Formula	System	Method	Result
gaseous [(CuF)2]⁻	doublet, anion of: copper monofluoride dimer	ωB97X-D3(BJ)	r(Cu-Cu) 2.746 angstrom; shortest Cu–F interatomic distance 1.807 angstrom
gaseous [(CuH)2]⁺	doublet, rearranged, cation of: copper monohydride dimer	ωB97X-D3(BJ)	r(Cu-Cu) 2.355 angstrom; shortest Cu–H interatomic distance 1.666 angstrom
gaseous [(CuBr)2]⁻	doublet, rearranged, anion of: copper monobromide dimer	ωB97X-D3(BJ)	r(Cu-Cu) 2.624 angstrom; shortest Cu–Br interatomic distance 2.272 angstrom